We ran r²SCAN on orthorhombic CuMg4Y (Pmma) and found that its mean Bader charge (Y) is 1.28 e, its mean Bader charge (Mg) is 0.74 e and its mean Bader charge (Cu) is -3.86 e.

When cubic CoCuHf2 (Fm-3m) is calculated with r²SCAN, the mean Bader charge (Hf) is 1.33 e, the mean Bader charge (Co) is -1.46 e and the mean Bader charge (Cu) is -1.21 e.